At the DFT (PBEsol) level, Mg diffusion along the Σ5(310)[001] STGB in fcc Rh (remark: the same calculation in r2SCAN missed its lab check; may depend on the cell's width) shows an E_m(Mg_i) along [001], interstitial or interstitialcy of 0.97 eV.